Computed values

compound  symmetry  functional  result  experimental value
Al2BP3O12  C2  DFT (r2SCAN)  density 2.10 g/cm^3; cohesive energy E<sub>c</sub> 5.90 eV atom⁻¹  -
Ca<sub>3</sub>Cd(TeO<sub>3</sub>)<sub>4</sub>  P-1  DFT (r2SCAN)  density 5.21 g/cm^3; cohesive energy E<sub>c</sub> 4.41 eV atom⁻¹  -
Sb<sub>2</sub>Te<sub>3</sub>  P-3m1  r2SCAN+rVV10  density 6.23 g/cm^3; E<sub>hull</sub> (compound itself excluded from the hull) -32 meV atom⁻¹; cohesive energy E<sub>c</sub> 2.75 eV atom⁻¹  Sb2Te3 (R-3m): density = 6.44 g/cm³ (298 K), cohesive energy = 2.53 eV per atom (heats of formation)
LiZnGe  P4/nmm  r2SCAN+rVV10  density 4.85 g/cm^3; E<sub>hull</sub> (compound itself excluded from the hull) 75 meV atom⁻¹; cohesive energy E<sub>c</sub> 2.65 eV atom⁻¹; DOS at E<sub>F</sub> 0.24 per eV per atom  -
InTe  P6<sub>3</sub>/mmc  vdW-DF3-opt2  density 5.60 g/cm^3; E<sub>hull</sub> (compound itself excluded from the hull) 19 meV atom⁻¹  InTe (tetragonal, I4/mcm): density = 6.29 g/cm³
CuAlTe2  I-42d  r2SCAN+rVV10  density 5.31 g/cm^3; E<sub>hull</sub> (compound itself excluded from the hull) -32 meV atom⁻¹; cohesive energy E<sub>c</sub> 3.62 eV atom⁻¹  density = 5.5 g/cm³ (chalcopyrite)
CsLaO<sub>2</sub>  P6<sub>3</sub>/mmc  DFT (r2SCAN)  density 5.96 g/cm^3; E<sub>hull</sub> (compound itself excluded from the hull) -75 meV atom⁻¹; cohesive energy E<sub>c</sub> 5.37 eV atom⁻¹  -
BaBi  Pm-3m  r2SCAN+rVV10  density 7.34 g/cm^3; cohesive energy E<sub>c</sub> 3.34 eV atom⁻¹; DOS at E<sub>F</sub> 1.331 per eV per atom  -
ZnMoTeO<sub>6</sub>  P2<sub>1</sub>2<sub>1</sub>2  DFT (r2SCAN)  density 5.37 g/cm^3; E<sub>hull</sub> (compound itself excluded from the hull) 4 meV atom⁻¹; cohesive energy E<sub>c</sub> 4.61 eV atom⁻¹  density = 5.3 g/cm³ (orthorhombic, directly measured, not from cell)
Li<sub>2</sub>Ag<sub>3</sub>  R-3m  DFT (r2SCAN)  density 6.84 g/cm^3; E<sub>hull</sub> (compound itself excluded from the hull) 52 meV atom⁻¹; cohesive energy E<sub>c</sub> 2.45 eV atom⁻¹; DOS at E<sub>F</sub> 0.29 per eV per atom  -
Ni3InSnS2  R-3m  DFT (r2SCAN)  density 6.93 g/cm^3; E<sub>hull</sub> (compound itself excluded from the hull) 25 meV atom⁻¹; cohesive energy E<sub>c</sub> 4.07 eV atom⁻¹; DOS at E<sub>F</sub> 0.61 per eV per atom  -
CdAl<sub>2</sub>Te<sub>4</sub>  P-3m1  rev-vdW-DF2  density 5.02 g/cm^3; E<sub>hull</sub> (compound itself excluded from the hull) 95 meV atom⁻¹  CdAl2Te4 (defect chalcopyrite or defect stannite): density = 5.1 g/cm³ (298 K)
K<sub>7</sub>SrCuSb  P3m1  DFT (r2SCAN)  density 1.53 g/cm^3; E<sub>hull</sub> (compound itself excluded from the hull) 119 meV atom⁻¹; cohesive energy E<sub>c</sub> 1.60 eV atom⁻¹  -
Pt<sub>7</sub>Al  P4/mmm  DFT (r2SCAN)  density 19.24 g/cm^3; E<sub>hull</sub> (compound itself excluded from the hull) 27 meV atom⁻¹; cohesive energy E<sub>c</sub> 5.77 eV atom⁻¹; DOS at E<sub>F</sub> 1.03 per eV per atom  -
CaCo<sub>2</sub>Ge<sub>2</sub>  I4/mmm  DFT-PBEsol  density 6.44 g/cm^3; DOS at E<sub>F</sub> 0.41 per eV per atom  -
Ba<sub>5</sub>Cu<sub>42</sub>P<sub>10</sub>  Pmm2  DFT (r2SCAN)  density 7.19 g/cm^3; E<sub>hull</sub> (compound itself excluded from the hull) 32 meV atom⁻¹; cohesive energy E<sub>c</sub> 3.91 eV atom⁻¹; DOS at E<sub>F</sub> 0.28 per eV per atom  -
La<sub>3</sub>BN  Cmcm  DFT-PBEsol  density 6.87 g/cm^3; DOS at E<sub>F</sub> 0.98 per eV per atom  -
LuYSb2  R-3m  DFT (r2SCAN)  density 7.27 g/cm^3; cohesive energy E<sub>c</sub> 4.69 eV atom⁻¹; DOS at E<sub>F</sub> 0.11 per eV per atom  -
BaPbCl<sub>4</sub>  P2<sub>1</sub>/m  r2SCAN+rVV10  density 4.93 g/cm^3; E<sub>hull</sub> (compound itself excluded from the hull) 8 meV atom⁻¹; cohesive energy E<sub>c</sub> 4.00 eV atom⁻¹  -
PbSbF5  Imm2  r2SCAN+rVV10  density 6.29 g/cm^3; E<sub>hull</sub> (compound itself excluded from the hull) 132 meV atom⁻¹; cohesive energy E<sub>c</sub> 3.92 eV atom⁻¹  -
Zr<sub>4</sub>ZnP  P4/mcc  DFT (r2SCAN)  density 6.63 g/cm^3; cohesive energy E<sub>c</sub> 5.29 eV atom⁻¹; DOS at E<sub>F</sub> 0.755 per eV per atom  -
KAsH2  P21/m  DFT (r2SCAN)  density 2.24 g/cm^3; E<sub>hull</sub> (compound itself excluded from the hull) -1 meV atom⁻¹  -
PdPt<sub>2</sub>S<sub>6</sub>  R-3m  r2SCAN+rVV10  density 6.72 g/cm^3; E<sub>hull</sub> (compound itself excluded from the hull) 35 meV atom⁻¹; cohesive energy E<sub>c</sub> 4.28 eV atom⁻¹  -
InSCl  R3m  r2SCAN+rVV10  density 4.11 g/cm^3; E<sub>hull</sub> (compound itself excluded from the hull) 18 meV atom⁻¹; cohesive energy E<sub>c</sub> 3.41 eV atom⁻¹  -